DFT results

Task: estimate the r²SCAN+rVV10 result for the reaction BuCCH → C6H9* + H* (by C-H scission, opening one of the surface's Si-O bonds; BuCCH = 1-hexyne) on methyl-terminated amorphous SiO2 with residual OH (2.8 Si-CH3 and 1.4 OH per nm²), a model of SiOCH (1.45 nm² of surface per supercell) (remark: one patch of a glass that a learned potential made; the slab may have a lower form).
Answer: Bader charge of the reacting O atom at the transition state -1.55 e, Bader charge of the reacting Si atom at the transition state 3.31 e, Bader charge of the reacting C atom at the transition state -0.23 e and Bader charge of the reacting H atom at the transition state 0.52 e